Crystal  Space group  System  Method  Remark  Result
hexagonal NbNiB  P-62m, No. 189  Ti incorporated on the Nb sublattice (Ti$_{Nb}$), on 1 of 9 sublattice sites  PBEsol  -  ΔE$_{sub}$ -0.33 eV
orthorhombic Zr$_{3}$TiVN$_{5}$  Imm2, No. 44  -  HSE06  not the ground state  computed E$_{gap}$ 0.00 eV